First-principles data

Calculations on the aqueous equilibrium [Mg(C2H3O2)(H2O)5]⁺ ⇌ [Mg(C2H3O2)(OH)(H2O)4] + H⁺ (ligand, in any protonation state: acetate) with ωB97M-V/C-PCM//B3LYP-D4 with no outer waters and a literature proton hydration energy (remark: the same calculation in ωB97M-V/SMD missed its lab check) yield a pKa (25 °C) of 13.4. With G0W0@ωB97X-D3(BJ)//ωB97X-D3(BJ), we obtain for gaseous c-C3F6O (name: hexafluoropropylene oxide) (remark: not checked against measurements) a negative of the energy of occupied level 16 relative to vacuum, counted from the highest, degenerate levels grouped of 26.1 eV, a negative of the energy of occupied level 17 relative to vacuum, counted from the highest, degenerate levels grouped of 35.7 eV, a negative of the energy of occupied level 18 relative to vacuum, counted from the highest, degenerate levels grouped of 39.5 eV and a negative of the energy of occupied level 20 relative to vacuum, counted from the highest, degenerate levels grouped of 41.3 eV. With r2SCAN, we obtain for vacancy-compensated C-doped ZrO2 (monoclinic, P21/c) with 3.12% C on anion sites and 3.12% vacancies on O sites (fully relaxed Zr32C2O60 supercell) (remark: not checked against measurements) an energy difference from the polar Pca2_1 phase, E − E(Pca2_1) of -41.8 meV per formula unit. Calculations on Ir diffusion via vacancies in Os (space group P63/mmc, hexagonal) (Os-site substitutional–vacancy pair, vacancy also on the Os site) with PBEsol on r2SCAN geometries (remark: not checked against measurements) yield an activation energy for migration within the (001) plane of 3.29 eV, an upper bound on the 3D migration barrier of 3.47 eV, a peak energy of the highest impurity–vacancy exchange step, measured from the most strongly bound impurity–vacancy pair of 3.08 eV and a vacancy–solute binding energy, positive for attraction of 0.18 eV. With rev-vdW-DF2//r2SCAN+rVV10, we obtain for a neutral Sn atom on C's site in H-terminated diamond(110) (1.07 nm² surface cell) (remark: r2SCAN+rVV10 missed its lab check; includes a rearrangement of the surface) an E_seg (atomic layer 5 → 1, negative = favorable) of -7.53 eV, an E_seg (atomic layer 5 → 2, negative = favorable) of -2.85 eV, a segregation energy from the fifth to the third atomic layer (negative if favorable) of -0.66 eV and a segregation energy from the fifth atomic layer to the fourth atomic layer (negative if favourable) of -0.14 eV. With PBE0-D3(BJ) on r2SCAN+rVV10 geometries, we obtain for the reaction Zn-O + NH3 → Zn-NH2 + H-O of one molecule with one Zn-O bond in amorphous Zn2SiO4 network (one typical site with d(Zn–O) = 1.98 Å, CN(attacked Zn) = 4 O, CN(leaving O) = 1 Si + 2 Zn, angles at O = 100° and 121° to this bond) (remark: a learned potential made the glass) a theoretical electronic gap of the cell at k = 0 before the gas molecule enters of 4.85 eV and a theoretical Eg (supercell, Γ, pre-reaction complex) of 4.77 eV. With rev-vdW-DF2, we obtain for an ordered monolayer of the carboxylic acid C9H18O2 (R-COOH → RCOO* + H*, R = octyl, H* on a surface anion) on bare GeO2(110) in the rutile structure (3-molecule cell, 4.2 molecules/nm²) (remark: not checked against measurements; sensitive to the slab's thickness; protons moved, so the layer isn't quite the equation's product) a per-molecule reaction energy ΔEr (from the uncoated surface and gaseous reactant, ΔEr < 0 favorable) of -2.34 eV and an area-normalised energy of reaction between the uncoated substrate and the vapour (negative when exothermic) of -9.8 eV/nm². Calculations on the gas-phase adduct of AlH(CH3)2 with PH3 preceding protonolysis to AlH(CH3)(PH2) and CH4 (spin-zero state) with PW6B95-D3(BJ)//ωB97X-D3(BJ) (remark: not checked against measurements) yield a ΔH_298 with respect to the isolated reactants of -47.2 kJ/mol. Calculations on W on a Si site at the Si-terminated CoSi2(111)/bilayer graphene coincidence interface (1 solute atom/1.10 nm², supercell matching 3:7 surface cells, rotation θ = 10.9°, ε(graphene) = 0.1%, 0.1%) with RPBE+D4 (remark: not checked against measurements; an idealized interface, with no sites tried inside the graphene) yield a solute binding energy at the most stable site relative to a substitutional site in bulk CoSi2, negative if bound of -0.25 eV. Calculations on the band of the bend of NH bonded to two Si (the highest in wavenumber of 3 such; one mode per cell) at the reacting site before the step N-HfCl3* + NH3 → N-HfCl2(NH2)* + HCl (earlier: HfCl4 binds at N-H and loses Cl as HCl) on β-Si3N4(0001) with 6.0 NH2 and 6.0 NH per nm² (1.5 nm² cell) with r2SCAN+rVV10 (remark: such values missed their lab check in r2SCAN+rVV10) yield a band position (harmonic approximation) of 1213 1/cm and a harmonic vibrational frequency upon H-to-D isotopic substitution of 1003 1/cm. Calculations on a C atom (in a molecule with no bond to the surface; bonded to 2 N) of intact adsorbed 1,3-dimethylimidazol-2-ylidene on α-cristobalite SiO2(101) surface with 2.4 OSi(CH3)3 and 2.4 OH groups per nm² (at a coverage of 0.61/nm²) with HSE06 ΔSCF on r2SCAN+rVV10 geometries (remark: its lab check passed, but had no case like this; one of several forms of this termination) yield a C 1s core ionization energy (relative to the vacuum level of the surface with no adsorbate, calibrated using one experimental peak) of 290.44 eV. With HSE06, we obtain for the (La_Hf + Y_Hf) complex in ordered Hf0.5Zr0.5O2 (space group Pc, monoclinic) (polar orthorhombic phase, Hf and Zr in alternate (001) planes, charge -1, spin 1/2, about C1 symmetry, nucleus: Y with 8 O at 2.15 to 2.94 Å, part of the defect, 2.22 Å from the atom with the most spin) (remark: this charge is never the stable one; the isotropic part lacks core polarization) an isotropic HFCC of ⁸⁹Y of 7.92 MHz and an anisotropic ⁸⁹Y hyperfine parameter b (A∥ = a + 2b) of -0.48 MHz. Calculations on a near-interface V_O–F defect in the m-HfO2(001)/a-SiO2 stack (at a depth of 1.5 Å in monoclinic HfO2 from interface 1) with HISS (remark: one site in one model; the same calculation in HSE06 missed its lab check) yield a thermodynamic transition level ε(+1/-1) referenced to the valence band maximum of monoclinic HfO2 of 5.64 eV. Calculations on an O atom (of a hydroxyl; neighbours In at 2.20 Å (which has 5 O), In at 2.27 Å (4 O), In at 2.27 Å (6 O); H at 1.028 Å; 1.03 Å from the defect) at interstitial H (charge -1; as a hydroxyl; nearest metals In at 2.5 Å, In at 2.6 Å, In at 2.8 Å, In at 2.9 Å and In at 3.3 Å) in amorphous form of In2O3 with r2SCAN (remark: such values missed their lab check; a learned potential made the glass; it may ionize in a larger cell; metals trap two of the electrons, and in HSE06 such forms are almost never as stable as charge +1) yield a nuclear quadrupole coupling constant C_Q of ¹⁷O of -3.81 MHz and an electric field gradient asymmetry parameter of 0.84. With RPBE//r2SCAN+rVV10, we obtain for the reaction Ga* + F* + NH3(g) → Ga(NH2)* + HF(g) at a top Ga atom (originally bonded to 5 F) on GaF3(01-12) at its fivefold site (2.01 nm² cell) (remark: not checked against measurements) an energy change on ligand uptake of -0.26 eV. With RPBE, we obtain for an isolated Ir atom adsorbed at the B-type ledge of Al(111) (triangular microfacet geometry) (remark: the same calculation in r2SCAN+rVV10 missed its lab check on barriers; the adatom is metastable, as it's lower once it enters or rearranges the surface; it may sink or react before it hops) an Ed on the upper terrace (hop mechanism) of 0.257 eV and a migration barrier along the step bottom, by hopping of 0.464 eV. With TASK, we obtain for extra Ag atom at an interstitial site near the amorphous HfO2/amorphous InGaZn4O7 interface (3.7 Å deep in a-InGaZn4O7 from interface 2, 4 O bonded in charge state +5, 3 O + 3 Zn bonded in charge state +1) (remark: one site in one model; the glass itself may hold the carrier; includes a wider rearrangement of the stack; involves a charge at which the stack's own anions bond to each other; the defect moves or rebonds away from this site; its depth differs with its charge) a trap energy ET − EV for the +3/+1 transition, with respect to the a-InGaZn4O7 valence band of 0.04 eV. With DD-PBE0 on HSE06 geometries, we obtain for the (F_O + F_O) complex in α-Al2O3 (charge +1, spin 1/2, about C2 symmetry, nucleus: O with 4 Al at 1.80 to 1.99 Å, 1.8 Å from the atom with the most spin, mean of 2 alike, the lower in isotropic coupling's size of 2 such) (remark: this charge is never the stable one) an a_iso(¹⁷O) of -8.44 MHz, an anisotropic ¹⁷O hyperfine coupling constant b (A∥ = a + 2b) of -0.92 MHz, a ¹⁷O nuclear quadrupole coupling e²Qq/h of 2.19 MHz and a net unpaired spin inside the atomic Voronoi polyhedron of 0.004 electrons. With ωB97M-V//ωB97X-D3(BJ), we obtain for the gas-phase dissociation Co(C2Me2)(CO)2(NO)⁺ → Co(C2Me2)(CO)2⁺ + NO (C2Me2: 2-butyne) (remark: not checked against measurements; far from the other functionals; spin-contaminated) a reaction energy for dissociation at 0 K of 0.77 eV. Calculations on the short-circuited Pd/PbZr0.5Ti0.5O3/Pd heterostructure (tetragonal P4mm film, all layers (001)-oriented) (16 cation planes thick, ending in (Zr,Ti)O2 below and PbO above, ordered alloy, fcc Pd strained to fit the film, single domain, polarized toward the top interface) with r2SCAN+rVV10 (remark: not checked against measurements; sensitive to the k-mesh; sensitive to spin) yield an electric field in the film perpendicular to the interfaces (positive in the polarisation direction) of 0.7 MV/cm. With r2SCAN+rVV10, we obtain for a free-standing (111) film of 10 cation layers cut from polar orthorhombic (Pca21) HfO2 (polar axis c, with 1 × (F⁻ added on the positive face and O replaced by F on the negative face) per 45 Å² cell) (remark: not checked against measurements) a mean Bader charge of the cations in cation layer 7 from the face the polarization points toward of 2.66 e, a mean Bader charge of the cations in cation layer 8 from the face the polarization points toward of 2.66 e, a mean Bader charge of the cations in cation layer 9 from the face the polarization points toward of 2.67 e and a mean Bader charge of the cations in cation layer 10 from the face the polarization points toward of 2.65 e. Calculations on SiH3SiH2SiH2 on Co/Si-terminated CoSi(100) with preadsorbed acac (2.6 nm⁻²) (1.56 nm² cell, acac: acetylacetonate) with rev-vdW-DF2 (remark: this method missed its lab check on clean surfaces) yield a formation energy referenced to gas-phase SiH4 and H2 of -1.15 eV. Calculations on electron-impact dissociative ionization of gaseous Pt(OH)(Me-amd) to Pt(OH)⁺ and neutral Me-amd, with 2 electrons leaving (Me-amd: N,N'-dimethylacetamidinato) with ωB97M-V//ωB97X-D3(BJ) (remark: not checked against measurements) yield a thermochemical threshold at 0 K of 12.85 eV. With optB86b-vdW on r2SCAN geometries, we obtain for Fe on Ta's site in Ta2AlC (space group P63/mmc) (remark: not checked against measurements) a defect formation energy of dissolved Fe, chemical potentials fixed by bulk Fe and bulk Ta of 1.89 eV. With HSE06, we obtain for the (Al_Si + O_C) complex in 4H-SiC (space group P63mc, hexagonal) (4H polytype, charge 0, spin 1/2, on the hexagonal site of C and the quasi-cubic site of Si, about C1 symmetry, nucleus: C with 4 Si at 1.87 to 1.89 Å, 4.6 Å from the atom with the most spin) a smallest-magnitude principal component of the carbon-13 HFC tensor of 18.0 MHz, an intermediate-magnitude principal value of the ¹³C hyperfine tensor of 18.1 MHz, a principal ¹³C hyperfine coupling constant of largest magnitude of 22.8 MHz and a part of the ¹³C hyperfine constant a_iso due to core-electron spin polarization of -1.24 MHz. With r2SCAN-D4/SMD//B3LYP-D4, we obtain for the aqueous cleavage of the Si-O bond of Si(OSiH3)3-OSiH3 (a cluster model of SiO2) by HF with HCl (3 further explicit waters, etchant at 1 mol/L, its parts already together, associative path) (remark: this method missed its lab check; the change with temperature is unreliable) a lg(k/s⁻¹) per bond from Eyring theory at 80 °C and c(preassociated etchant) = 1 mol/L of 1.0. With r2SCAN+rVV10, we obtain for the reaction Si-O + HBr → Si-Br + H-O of one molecule with one Si-O bond in x = 1.75 composition of a-SiOₓ modeled by Si40O70 (for a single 1.63 Å bond selected for its low transition-state energy, attacked Si coordinated by 3 O and 1 Si, leaving O by 2 Si, Si–O–Si angle 129°) (remark: this method missed its lab check on reaction energies; the glass is a bond-switching model) a reaction energy ΔE referenced to the isolated molecule and the bare glass, negative if favorable of 0.09 eV. Calculations on the aqueous equilibrium [Mg(C2H5O7P2)(H2O)4]⁻ ⇌ [Mg(C2H4O7P2)(H2O)4]²⁻ + H⁺ (ligand, in any protonation state: 1-hydroxyethane-1,1-diphosphonate) with LC-ωPBE-D3(BJ)/SMD//B3LYP-D4 with no outer waters and a literature proton hydration energy (remark: the same calculation in ωB97M-V/SMD missed its lab check; the method's mean absolute error on like measurements is 4.1 log units) yield a pKa (25 °C) of 12.0. Calculations on the reaction Si-O + NH3 → Si-NH2 + H-O of one molecule with one Si-O bond in amorphous TiSi2O6 network (scission of a representative 1.63 Å bond, with 4 O around the attacked silicon and 2 Si subtending 126° at the leaving oxygen) with r2SCAN+rVV10 (remark: barely checked against measurements; a learned potential made the glass; other bonds change too; probably about 0.2 eV too low, to judge by coupled cluster on molecules; the search is unsure in glasses with a metal; counted from a lower form of the glass) yield an energy of the transition state with respect to the separated reactants (free molecule and glass) of 1.69 eV. Calculations on an N atom (in C9H24N3Zr; bonded to 2 C and Zr; accepting an H bond from O; one of 3 alike) of the adsorbed product of the step O-H* + Zr(NEtMe)4 → O-Zr(NEtMe)3* + HNEtMe on hydroxylated hexagonal La2O3(0001), with 10.0 OH per nm² (coverage 0.83 per nm²) with r2SCAN+rVV10 (remark: one of several forms of this termination; the surface is metastable, as it has a lower form; the product may have lower forms) yield a N-C bond length (min) of 1.45 Å, a maximum N–C bond length of 1.46 Å, a bond length d(N-Zr) of 2.13 Å, a hydrogen-bond distance to the H of the donor O–H group of 2.04 Å and a vertical distance above the highest heavy atom of the adsorbate-free surface of 2.4 Å. With r2SCAN, we obtain for an O vacancy decorated with NH near the interface of amorphous SiO2 on amorphous InGaZnO4 (z = 5.6 Å into amorphous SiO2, with z = 0 at interface 1) (remark: one site in one model; a lower state of another sort isn't counted; not checked against measurements) a dissociation energy into the defect plus a free NH radical (positive if bound), charge +2 conserved of 1.58 eV, a binding energy with respect to a gas-phase NH radical (positive when bound) for EF at the valence band edge of amorphous InGaZnO4 of 1.81 eV, an energy released on attaching a gas-phase NH radical with EF midway between the VBM and CBM of amorphous InGaZnO4 of 2.86 eV and an E_bind relative to a free NH radical (Fermi energy at the CBM of amorphous InGaZnO4, positive for exothermic binding) of 4.37 eV. Calculations on Al/Ni-terminated NiAl(110) precovered with 3.0 (EtCp) per nm², with CH3 adsorbed (surface cell area 1.64 nm²) with RPBE//rev-vdW-DF2 (remark: the same calculation in rev-vdW-DF2 missed its lab check on clean surfaces; the clean surface's cell may differ in width) yield a weakening of adsorption relative to the clean surface (positive if weaker) of -0.44 eV.